Computed values

compound	system	theory	remark	barrier to ferroelectric switching [meV per 10-atom cell]
a CuInP2S6-type monolayer of CuLaP2S6	uniform polarization reversal at fixed lattice	r²SCAN	not checked against measurements	246.26